First-principles data

Hg3Sb2 (space group Pn-3m) | AM05 (remark: doubtful) | N(E) within ~0.2 eV of EF: 0.466 states/eV per atom
Ag4S3 (space group R-3m), on the lattice of Ag4Se3 | WC | N(E) within ~0.2 eV of EF: 0.752 states/eV per atom
CSi5 (space group Imm2) | r²SCAN | N(E) within ~0.2 eV of EF: 0.054 states/eV per atom
CuAu (space group P63/mmc) | PBEsol | N(E) within ~0.2 eV of EF: 0.266 states/eV per atom
C15 Al2Y | AM05 | N(E) within ~0.2 eV of EF: 0.594 states/eV per atom
VTi2TaSi4 (space group Pmm2), on the lattice of HfTi2VSi4 | revTPSS | N(E) within ~0.2 eV of EF: 0.609 states/eV per atom
Na (space group Im-3m), at 6 GPa | LDA | N(E) within ~0.2 eV of EF: 0.359 states/eV per atom | ⟨vF⟩: 11.81 10⁵ m/s | intraband plasma frequency ωp (isotropic average): 7.330 eV | direction-averaged resistivity scaling figure of merit (ρ0λ): 10.46 10⁻¹⁶ Ω m² [lab value: Na (Im-3m) at ambient pressure: plasma energy = 5.91 eV (from optical plasma edge, core polarisation neglected)]
Co2Mo (space group Fd-3m) | WC | N(E) within ~0.2 eV of EF: 1.708 states/eV per atom | spin polarization near EF: -15.25 % | maximum site-projected spin moment: 0.468 μ_B